r2SCAN with semicore states gives an O atom (bonded to 3 In and 1 Ga at 1.84 to 2.55 Å) in amorphous InGaZnO<sub>4</sub> cooled from the melt at 3 K/ps (melt-quench model no. 7, without defects) (remark: such values missed their lab check; a learned potential made the glass) a quadrupole coupling C_Q of ¹⁷O of 3.61 MHz.